non-crystalline InGaZnO4 formed by cooling at 3 kelvin per picosecond, Zn atom (neighbours O at 1.87, 1.95, 2.02 and 2.13 Å; nearest metal Ga at 2.71 Å), quenched, defect-free, sample ID 2 by HSE06 ΔSCF on r2SCAN geometries (remark: not checked against measurements; a learned potential made the glass) → core-level Zn 2p binding-energy shift (relative to its element's mean in the defect-free film) 0.39 eV